Calculated properties

compound, symmetry, case, method, remark, result
YCoGe2, "Cmcm, #63", "(111)-oriented single crystal, current in the (111) plane at 90° to [10-1], completely diffuse boundary scattering at the surfaces", r²SCAN + a Boltzmann size-effect model, not checked against measurements; its bulk resistivity comes from a calculation that missed its lab check, thin-film resistivity at 295 K and 5 nm thickness 106 μΩ-cm; thin-film resistivity at 295 K and 10 nm thickness 80.6 μΩ-cm; thin-film resistivity at 295 K and 20 nm thickness 67.9 μΩ-cm
alpha-Al2O3, "R-3c, #167", "hafnium substituting for aluminum adjacent to magnesium substituting for aluminum, q = 0", r2SCAN meta-GGA, -, "Al Bader charge (mean of 2 atoms, 3.6 Å from defect centre) 2.51 e; QTAIM charge of a single O atom 5.2 Å away from the defect centre -1.67 e"
4H-SiC, -, "aluminum substituting for silicon adjacent to boron substituting for silicon, 4H polytype, charge -1, spin 1/2, on the hexagonal site of Si and the quasi-cubic site of Si, about Cs symmetry, nucleus: C with 4 Si at 1.88 to 1.90 Å, 2.94 Å from the atom with the most spin, mean of 2 alike", r²SCAN on HSE06 geometries, -, Voronoi atomic spin population ρ 0.048 electrons
gas-phase ligand exchange CoCp2 + Al(CH3)3 → Co(CH3)Cp + Al(CH3)2Cp, -, -, ωB97M-V//ωB97X-D3(BJ), not checked against measurements, "ΔH≠ at T = 298 K, quartet spin surface, step 1 of 2, relative to separated reactants 16.4 kJ/mol"
gaseous BClBr2, -, name: dibromochloroborane, binary-encounter-Bethe (BEB) theory on G0W0 levels//ωB97X-D3(BJ), not checked against measurements, total ionization cross section at an incident electron energy of 12 eV 0.296 Å²; total ionization cross section at an incident electron energy of 15 eV 2.17 Å²; total ionization cross section at an incident electron energy of 20 eV 5.58 Å²; total ionization cross section at an incident electron energy of 30 eV 9.86 Å²; total ionization cross section at an incident electron energy of 50 eV 12.9 Å²; total ionization cross section at an incident electron energy of 70 eV 13.2 Å²
the reaction Ir(CH2CHCH2)(CO)3(g) + 3 (CH3)2NNH2(g) → Ir(s) + 3 CH3NCH2(g) + 3 HCN(g) + 3 CO(g) + 11/2 H2(g), -, -, ωB97M-V with measured sublimation enthalpies, this method missed its lab check, ΔH_298K for the reaction 4.98 eV
β-Si3N4(0001) with 6.0 × 10¹⁴ Si-H and 6.0 × 10¹⁴ NH cm⁻², -, "etch step (*N)2(*NH)SiH + H2O(g) → (*N)2SiH(OH)···*NH2 (H2O adding across the Si-N back bond (to *NH)), lateral cell size: 1.50 nm²", r²SCAN+rVV10, -, ZPE correction to the activation energy from the adsorbed state -0.06 eV; ZPE correction to ETS (referenced to the separated reactants) 0.02 eV; ΔE_ZPE of adsorption into the pre-reaction state 0.08 eV; ΔE_ZPE for forming the product from the separated reactants 0.17 eV
the reaction CH2C(O)CHCC* → CHC(O)CHCC* + H* on Rh(100), -, -, harmonic transition-state theory on rev-vdW-DF2, this method missed its lab check on barriers, "log10 of the forward rate coefficient in s⁻¹ at 200 °C 5.0; log10 of the forward rate coefficient in s⁻¹ at 300 °C 6.5; log10 of the forward rate coefficient in s⁻¹ at 400 °C 7.6; log10 kb (s⁻¹ per site, unit coverages) at 300 °C 8.6"
Ni, "Fm-3m, #225", "freestanding 0.52 nm thick membrane with (100) surface orientation, made, conduction along [001] at 300 K, 3 atomic planes thick", r²SCAN on rescaled PBEsol geometries, not checked against measurements, ballistic Landauer conductance per unit width at μ − EF = -0.2 eV 12.5 G₀/nm; ballistic Landauer conductance per unit width at μ − EF = -0.1 eV 12.0 G₀/nm; ballistic Landauer conductance per unit width at μ − EF = +0.1 eV 11.3 G₀/nm; ballistic Landauer conductance per unit width at μ − EF = +0.2 eV 11.0 G₀/nm
m-ZrO2, -, "sulfur substituting for oxygen, charge +1, spin 1/2, on the O site with 3 Zr at a mean 2.09 Å, about C1 symmetry, nucleus: O with 3 Zr at 2.08 to 2.16 Å, 2.6 Å from the atom with the most spin", DD-PBE0 on HSE06 geometries, this charge is never the stable one, isotropic ¹⁷O hyperfine constant A_iso -5.72 MHz; A_dip(¹⁷O) (A∥ = A_iso + 2A_dip) -4.46 MHz; quadrupolar coupling constant χ of oxygen-17 -1.25 MHz; Voronoi atomic spin population ρ 0.026 electrons
amorphous In2O3, -, "In atom (bonded to 6 O; 2.56 Å from the defect) at interstitial H (charge +1; as a hydroxyl; nearest metals In at 2.6 Å, In at 2.7 Å, In at 2.8 Å, In at 2.9 Å and In at 2.9 Å)", r2SCAN meta-GGA, "not checked against measurements; a learned potential made the glass; without the cell's charged background, about 0.2 eV higher per unit of positive charge; with the core hole its sign may differ", "In 1s XPS binding energy shift (initial-state approximation) referenced to the mean of all In sites in the defect-free film 0.21 eV; In 1s binding energy shift in the initial-state approximation, relative to the same atom without the defect -0.04 eV"
TiSi2O6 in non-crystalline form, -, "one NH3 molecule, at one cell's bottleneck, in a ring of 5 Ti, 7 Si and 12 O atoms, centred 1.95 Å from the nearest atom of the undisturbed glass, closest contact H to O 2.20 Å, at the transition state", r²SCAN+rVV10, a learned potential made the glass; a lower path may be missing, rigid-host harmonic frequency ω of guest mode 7 (in descending order of frequency) 540 cm^-1; rigid-host harmonic frequency ω of guest mode 8 (in descending order of frequency) 420 cm^-1; rigid-host harmonic frequency ω of guest mode 9 (in descending order of frequency) 250 cm^-1; rigid-host harmonic frequency ω of guest mode 10 (in descending order of frequency) 240 cm^-1; rigid-host harmonic frequency ω of guest mode 11 (in descending order of frequency) 160 cm^-1
amorphous In-Ga-Zn oxide (In:Ga:Zn = 3:2:1), -, "Zn atom (bonded to 4 O; 3.71 Å from the defect) at interstitial H (charge +1; as a hydroxyl; nearest metals In at 2.6 Å, In at 2.6 Å, Ga at 2.6 Å, Ga at 2.7 Å and In at 3.0 Å)", LAK on r²SCAN geometries, such values missed their lab check; a learned potential made the glass, ⁶⁷Zn C_Q 17.8 MHz
V single atom on a free-standing 1H-WS2 monolayer with a single O-for-S substitution in the top S layer, -, at the first-order saddle point of the penetration path, r²SCAN+rVV10, -, shortest V-W distance 2.26 angstrom; E_def of the sheet 6.36 eV
(101)-oriented alpha-cristobalite SiO2 with 4.9 Q3 Si-OH surface sites per nm², -, "band of the rock of CH3 bonded to N (mixed with the antisymmetric deformation of CH3 bonded to N; the highest in wavenumber of 3 such; 2 modes per cell) at the reacting site after the step O-Mo(NMe2)3* → O-MoH(NMe2)2* + MeN=CH2 (earlier: Mo(NMe2)4 binds at O-H and loses NMe2 as HNMe2), slab model with a cell area of 1.6 nm²", rev-vdW-DF2, not checked against measurements; the product may have lower forms, IR intensity per cell with the field normal to the surface 4.6 km/mol
interstitial O near the interfaces of the ZrO2/SiO2 stack on Si(001), -, "0.2 Å into the amorphous SiO2 from interface 3, the second interface of SiO2 with ZrO2, bonded to 1 O + 2 Zr at charge 0, bonded to 2 Zr at charge -2, Fermi level at the VBM of Si, against O2 molecules", HSE06 hybrid DFT, one site in one model; not checked against measurements, defect formation energy E_f for q = 0 0.95 eV
atomic H adsorbed on Ru(10-15) precovered with 1.2 cymene per nm², -, "1.69 nm² cell, cymene: p-cymene", optB88-vdW//rev-vdW-DF2, the same calculation in rev-vdW-DF2 missed its lab check on clean surfaces, ΔEf (vs. H2(g)) -0.86 eV
gas-phase abstraction Ir(EtCp)(CO)2 + H → Ir(cyclo[C(CH2CH2)CHCHCHCH])(CO)2 + H2, -, -, ωB97M-V//ωB97X-D3(BJ), -, κ_Eck at 100 °C for the highest-lying TS 3.9; κ_Eck at 200 °C for the highest-lying TS 2.3; κ_Eck at 300 °C for the highest-lying TS 1.7; κ_Eck at 400 °C for the highest-lying TS 1.5
reaction Al(N(CH3)2)* → Al* + N(CH3)2* on Al/Cu-terminated θ-CuAl2(101), -, -, rev-vdW-DF2, -, aluminum-nitrogen distance in the activated complex (bond being broken) 2.95 angstrom; modulus of the imaginary harmonic frequency of the transition structure on a rigid slab 50 cm^-1; net Bader charge of the adsorbate at the transition state -0.40 e; E_ZPE(TS) − E_ZPE(IS) -0.04 eV
N2H4 on CO/Mo(110) at a precoverage of 7.1 CO/nm², -, periodic surface cell of 1.12 square nanometres, RPBE//rev-vdW-DF2, the same calculation in rev-vdW-DF2 missed its lab check on clean surfaces, adsorption energy E_ads (negative = bound) -1.11 eV; change in E_ads with respect to the pristine surface (positive = less strongly bound) -0.20 eV
the reaction Rh(CH2CHCH2)* → Rh* + CH2CHCH2* on Al/Rh-terminated RhAl(110) precovered with 3.0 I per nm², -, 1.01 nm² cell, harmonic transition-state theory on RPBE//rev-vdW-DF2, DFT didn't follow the whole path, "log10 of the forward rate coefficient in s⁻¹ at 200 °C -0.5; log10 of the forward rate coefficient in s⁻¹ at 300 °C 2.0; log10 of the forward rate coefficient in s⁻¹ at 400 °C 3.7; log10 kb (s⁻¹ per site, unit coverages) at 300 °C 4.1"
gaseous RhH(C2H4)2(acac)I, -, acac: acetylacetonate, ωB97X-D3(BJ), "a species has a lower, rearranged form", permanent electric dipole moment (μ) 6.00 D
amorphous InGaZnO4 with 6.9 OH per nm², -, "band of the Ga-O stretch of OH bonded to Ga and Mo (one mode per cell) at the reacting site before the step O-MoO2Cl* + H2O → O-MoO2(OH)* + HCl (earlier: MoO2Cl2 binds at O-H and loses Cl as HCl), 1.2 nm² cell", rev-vdW-DF2, "such values missed their lab check in r2SCAN+rVV10; one small patch, and a learned potential made the glass", harmonic frequency 562 cm^-1
N2O adsorbed on amorphous HfO2 with 6.7 F per nm², -, "coverage 0.84 per nm², intact", HSE06-D3//r²SCAN+rVV10, "not checked against measurements; one small patch, and a learned potential made the glass; the surface is metastable, as it has a lower form", adsorption energy (negative if bound) -0.52 eV
substitutional F at the O site in a-InGaZnO with In:Ga:Zn = 10:1:1, -, "O site, original bond lengths 1.86 Å (Ga) and 2.18, 2.24, 2.28 Å (In)", HISS, a learned potential made the glass; not checked against measurements; one site in one model; includes a lasting rearrangement of the glass, "Fermi level, counted upwards from the conduction band minimum, at which the ion takes two electrons and parts into a neutral O vacancy and a distant ion (charge +1) 0.38 eV"
uncoated rutile-phase GeO2(110), -, "ordered monolayer of the thiol C8H18S (R-SH → RS* + H*, R = octyl, H* on a surface anion)", r²SCAN+rVV10 on rev-vdW-DF2 geometries, "not checked against measurements; sensitive to the slab's thickness; a small difference, which magnifies errors; at one density or more, not every molecule is bonded to the surface; at one density or more, protons moved, so the layer isn't quite the equation's product", "ΔE per added molecule (3.74 → 4.20 molecules/nm², ΔE < 0 favorable) -0.3 eV"
vertical stack of monolayer GaS (top) and polar monolayer CuGaP2Se6 (bottom), -, "GaS(√3×√3)/polar layer(1×1), interlayer twist 30°, polar layer strained to commensurability, its Cu-free face at the interface, its dipole away from the interface", r²SCAN+rVV10, not checked against measurements, "interlayer binding energy Eb 15.90 meV Å⁻²; van der Waals gap (distance between facing atomic planes) 3.280 angstrom; step in the planar-averaged electrostatic potential, upper vacuum minus lower -0.370 V; 2D electron density gained by GaS from the polar layer 1.13 ×10¹² cm⁻²"
Co, "Fm-3m, #225", "solute element Ag at the (111)-oriented free surface, unreconstructed stepped (332) surface with 11.3 Å wide terraces separated by close-packed, {111}-microfaceted B steps, one Ag every 7.3 Å along the step direction", r²SCAN+rVV10 on rescaled PBEsol geometries, this method missed its lab check, "terrace-to-step segregation energy (lowest-energy site on each, positive for enrichment at steps) 0.49 eV; change in step formation energy per unit length when Ag moves from a terrace site to a step site -66 meV/Å; dilute-limit Boltzmann estimate of log10(best step site occupancy/best terrace site occupancy) at 25 °C 8.3; dilute-limit Boltzmann estimate of log10(best step site occupancy/best terrace site occupancy) at 200 °C 5.3; dilute-limit Boltzmann estimate of log10(best step site occupancy/best terrace site occupancy) at 400 °C 3.7"
LaAlO3 in non-crystalline form, -, "one N2 molecule, bottleneck geometry for a single cell: centre to nearest atom of the empty glass 1.44 Å, shortest guest–glass separation N···O 2.56 Å", PBE0-D3(BJ) on r²SCAN+rVV10 geometries, "not checked against measurements; a learned potential made the glass; bonds of the glass change; what the saddle joins is unconfirmed; the barrier is only a lower bound for its path; a lower path may be missing; the top is approximate, as no saddle converged", "percolation barrier for permeation through the glass, measured from the free gas 2.92 eV"
splitting of chemisorbed CH2C into adsorbed CHC and a hydrogen adatom on Al-terminated Ni2Al3(10-11), -, -, RPBE//rev-vdW-DF2, not checked against measurements, ΔrE for separately adsorbed species 0.65 eV
surface reaction Al(N(CH3)2)(C5H5)(ad) → Al(N(CH3)2)(ad) + C5H5(ad) on Al-terminated NiAl (100), -, -, harmonic transition-state theory on optB88-vdW//rev-vdW-DF2, "the same calculation in rev-vdW-DF2 missed its lab check on barriers; an adsorbate's ring lies on the surface, and has nearly left its metal; the saddle is mainly another motion than the bond's breaking", log10 of the forward rate coefficient in s⁻¹ at 200 °C 2.3; log10 of the forward rate coefficient in s⁻¹ at 300 °C 4.4; log10 of the forward rate coefficient in s⁻¹ at 400 °C 5.8
amorphous In-Zn mixed oxide with a molar In-to-Zn ratio of 2:1, -, "O atom (bonded to 4 In at 2.07 to 2.34 Å), quenched structure 8, no defects", r²SCAN with semicore states, such values missed their lab check; a learned potential made the glass, ¹⁷O QCC (C_Q) 2.93 MHz